Simulation summary

We ran hybrid DFT (HSE06) on Li$_{3}$Be$_{2}$I$_{7}$ (C2/m) and found that its calculated least direct gap is 4.75 eV and its calculated band gap with spin-orbit coupling is 4.38 eV.